Calculated properties

At the the study of adsorption in HSE06+D4 (starting from r2SCAN+rVV10's structures) level, SnO2 (100) [Pbcn] shows an adsorption energy E_ads of CO calculated using HSE06 with the D4 dispersion correction of -0.67 eV.
At the the study of adsorption in HSE06+D4 (starting from r2SCAN's structures) level, PdSiSe3 (110) [P4/m] (slab: large) shows an adsorption energy E_ads of CO calculated using HSE06 with the D4 dispersion correction of -0.30 eV.